Computed values

We ran perturbation theory (r²SCAN) on MgAl₂Se₄ (space group R3̄m, No. 166) and found that its ε_∞ (AMSET input) is 5.2. We ran r²SCAN+U on Li₆CuCo₂O₆F₃ (space group P3̄1m, No. 162) and found that its density is 4.29 g cm⁻³ and its formation energy ΔE_cp relative to the most competing phases is 9 meV/atom. We ran DFT-r2SCAN on LuThAsS (space group R3m, No. 160) and found that its net magnetization is 0.00 μB/atom. We ran DFT-r2SCAN on KAgSb (space group P4/nmm) and found that its ΔH_f is -0.29 eV/atom. When NaBO₂ (space group R3̄c, No. 167) is calculated with HSE06, on the structure from r²SCAN, of the electrons alone, at long wavelengths, the HSE06 refractive index is 1.526 and the birefringence at the HSE06 level is 0.110. Experimentally, it has a refractive index of 1.461 (at 589 nm, least principal value). We ran r²SCAN, of the electrons alone, at long wavelengths on Rb3TbF6 (space group R3) and found that its refractive index n is 1.406 and its n_max − n_min is 0.008. When Na₂Sn₂O₃ (space group I2₁3, No. 199) is calculated with DFT-r2SCAN, the net magnetization is 0.00 μB/atom. We ran DFT-r2SCAN on KNa₂B₃O₆ (space group Cc, No. 9) (spin polarization neglected) and found that its density is 2.46 g cm⁻³ and its E_coh is 5.65 eV/atom. We ran r²SCAN+rVV10 on Ca(ClO₂)₂ (space group C2/m, No. 12) and found that its density is 2.97 g cm⁻³, its formation energy ΔE_cp relative to the most competing phases is 294 meV/atom and its E_coh is 3.27 eV/atom. When Ca(ClO2)2 (phase not stated) is measured, the density is 2.71 g/cm³ (298 K). We ran DFT-r2SCAN on ThPtGe (space group P6₃mc, No. 186) and found that its formation energy ΔE_cp relative to the most competing phases is -86 meV/atom and its density of states at the Fermi level is 0.22 per eV per atom. When LiTc3Pt2 (space group P-6m2) is calculated with DFT-PBEsol, the logarithmic average phonon frequency ω_log is 18.8 meV, the London penetration depth λ_L in the clean limit is 41 nm, the ξ_0 (clean limit) is 54 nm, the superconducting gap anisotropy on the Fermi surface is 96 %, the λ_ep⟨(ħω)²⟩ is 320 meV² and the clean-limit depairing current density is 112 MA/cm². We ran r²SCAN+rVV10 on CsLiTiSe3 (space group Cmc21) and found that its ΔH_f is -1.40 eV/atom.